methylated amorphous SiO2 as a model for SiOCH, with 2.8 Si–CH3 nm⁻² and 1.4 OH nm⁻², reaction C-H* + RuO4 → C-(RuO4·H)* at a full inhibitor layer of methanesulfonic acid (bound by MeSO3H + OH* → CH3SO3* + H2O; 0.7 per nm²), 1.45 nm² periodic slab model by r2SCAN+rVV10 (remark: not checked against measurements; one patch of a glass that a learned potential made; the slab may have a lower form) -> transition-state energy (relative to the separated reactants) 0.81 eV, activation barrier (from the adsorbed state) 1.29 eV, shift of the transition-state energy by the inhibitor (inhibited less uninhibited surface, each at its best site) 0.03 eV, reaction energy (from the separated reactants to the adsorbed products) -0.72 eV
clean (0001) surface of ruthenium, reaction CoCp(CO)2 → Co(C5H5)(CO)* + CO* (CoCp(CO)2 = dicarbonyl(cyclopentadienyl)cobalt) at a full inhibitor layer of butanethiol (bound by BuSH → C4H9S* + ½ H2; 5.7 per nm²), less one molecule per cell,, 1.57 nm² periodic slab model by optB88-vdW//r2SCAN+rVV10 (remark: not checked against measurements; its electronic state is in doubt; the inhibitors move aside, over an unknown barrier; the top may be a constrained point on the way into the layer) -> transition-state energy (relative to the separated reactants) 0.56 eV
clean (110) surface of tungsten, reaction HfCp(NMe2)3 → Hf(NMe2)3* + C5H5* (HfCp(NMe2)3 = (cyclopentadienyl)tris(dimethylamido)hafnium), 1.13 nm² periodic slab model by RPBE//r2SCAN+rVV10 (remark: r2SCAN+rVV10 missed its lab check on barriers; a higher saddle may lie on the way; crowded by its periodic images; the saddle may be that of another motion) -> transition-state energy (relative to the separated reactants) 0.91 eV
x = 1.75 composition of a-SiOₓ modeled by Si40O70, reaction Si-Si + HF → Si-F + H-Si of one molecule with one Si-Si bond, arithmetic mean across 3 typical bonds by r2SCAN+rVV10 (remark: barely checked against measurements; the glass is a bond-switching model; probably about 0.2 eV too low, to judge by coupled cluster on molecules; many such bonds gave no path) -> transition-state energy (relative to the free gas and the empty glass) 1.48 eV, activation barrier (from the molecule's lowest state beside the bond) 1.81 eV
amorphous Si3N4 surface with 4.3 NH2 nm⁻² and 4.3 NH nm⁻², reaction N-H* + Hf(MeCp)2Me(OMe) → N-Hf(MeCp)2Me* + MeOH (Hf(MeCp)2Me(OMe) = methoxo(methyl)bis(methylcyclopentadienyl)hafnium) at a full inhibitor layer of acetylacetone (enol) (bound by Hacac + NH2* → C5H7O2* + NH3; 3.4 per nm²), less one molecule per cell,, 1.16 nm² periodic slab model by ωB97M-V//r2SCAN+rVV10 (remark: not checked against measurements; a higher saddle may lie on the way; a spectator ligand has slipped on or left its metal; its edge-sharing tetrahedra may be unusually reactive; one patch of a glass that a learned potential made; the slab has a lower form) -> transition-state energy (relative to the separated reactants) 2.26 eV, activation barrier (from the adsorbed state) 3.35 eV, shift of the transition-state energy by the inhibitor (inhibited less uninhibited surface, each at its best site) 2.43 eV
bare Mo(110), reaction MoO2Cl2 → MoOCl2* + O* at a full inhibitor layer of thiophene (bound by thiophene → C4H4S*; 2.6 per nm²), 1.54 nm² cell by rev-vdW-DF2//r2SCAN+rVV10 (remark: not checked against measurements) -> transition-state energy (relative to the separated reactants) -1.11 eV, activation barrier (from the adsorbed state) 0.78 eV, shift of the transition-state energy by the inhibitor (inhibited less uninhibited surface, each at its best site) 3.54 eV, reaction energy (from the separated reactants to the adsorbed products) -1.14 eV
amorphous HfO2 with 6.7 OH/nm², reaction Hf(NMe2)4 → HfC8H24N4(H)* (in which the surface's O-H bond parts, with what it took from the surface in brackets; Hf(NMe2)4 = tetrakis(dimethylamido)hafnium) at a full inhibitor layer of 1,3-dimethylimidazol-2-ylidene (bound by IMe + H* → C5H9N2*; 0.8 per nm²), 1.19 nm² periodic slab model by rev-vdW-DF2//r2SCAN+rVV10 (remark: not checked against measurements; one patch of a glass that a learned potential made) -> transition-state energy (relative to the separated reactants) -1.11 eV, shift of the transition-state energy by the inhibitor (inhibited less uninhibited surface, each at its best site) 0.77 eV
amorphous Ta2O5 with 4.7 OH/nm², reaction Ru(tmm)(CO)3 → Ru(tmm)(CO)2* + CO (Ru(tmm)(CO)3 = tricarbonyl(trimethylenemethane)ruthenium) at a full inhibitor layer of aniline (bound by aniline + OH* → C6H6N* + H2O; 3.9 per nm²), less one molecule per cell,, 1.27 nm² periodic slab model by r2SCAN+rVV10 (remark: not checked against measurements; one patch of a glass that a learned potential made; the slab has a lower form) -> transition-state energy (relative to the separated reactants) 1.36 eV, activation barrier (from the adsorbed state) 1.99 eV, shift of the transition-state energy by the inhibitor (inhibited less uninhibited surface, each at its best site) 0.67 eV, reaction energy (from the separated reactants to the adsorbed products) 1.01 eV, reaction energy (from the separated reactants to the separated products) 1.16 eV
amorphous Al2O3 with 7.2 OH/nm², reaction O-H* + SiH3(nBu) → O-SiH2(nBu)* + H2 (SiH3(nBu) = butylsilane), 1.11 nm² periodic slab model by optB88-vdW//r2SCAN+rVV10 (remark: r2SCAN+rVV10 missed its lab check on barriers; a higher saddle may lie on the way; one patch of a glass that a learned potential made; the slab has a lower form) -> transition-state energy (relative to the separated reactants) 0.10 eV
B/P co-doped amorphous silica (3 B and 2 P per 14 Si, Si28B6P4O75 supercell), reaction B-O + NH3 → B-NH2 + H-O of one molecule with one B-O bond, arithmetic mean across 3 typical bonds by r2SCAN+rVV10 (remark: barely checked against measurements; the glass is a bond-switching model; probably about 0.2 eV too low, to judge by coupled cluster on molecules) -> transition-state energy (relative to the free gas and the empty glass) 0.95 eV
amorphous Si2N2O substrate exposing 1.7 NH2, 3.4 OH and 3.4 NH sites per square nanometer, reaction O-[C3H9Si]* + HfCl4 → O-HfCl3* + [C3H9Si]Cl at a full inhibitor layer of (dimethylamino)trimethylsilane (bound by SiMe3(NMe2) + H* → SiC3H9* + C2H7N; 2.5 per nm²), less one molecule per cell,, 1.18 nm² periodic slab model by r2SCAN+rVV10 (remark: not checked against measurements; its edge-sharing tetrahedra may be unusually reactive; one patch of a glass that a learned potential made; the slab has a lower form) -> transition-state energy (relative to the separated reactants) 0.54 eV, activation barrier (from the adsorbed state) 1.68 eV, reaction energy (from the separated reactants to the adsorbed products) -0.76 eV, reaction energy (from the separated reactants to the separated products) -0.29 eV
amorphous TiO2 with 4.1 OH/nm², reaction [C4H10O3P]H* + Hf(NMe2)4 → [C4H10O3P]Hf(NMe2)3* + HNMe2 (Hf(NMe2)4 = tetrakis(dimethylamido)hafnium) at a full inhibitor layer of butylphosphonic acid (bound by BuPO3H2 + OH* → PC4H10O3* + H2O; 3.4 per nm²), 1.46 nm² periodic slab model by r2SCAN+rVV10 (remark: not checked against measurements; from a constrained structure, not a true saddle; one patch of a glass that a learned potential made) -> transition-state energy (relative to the separated reactants) -1.13 eV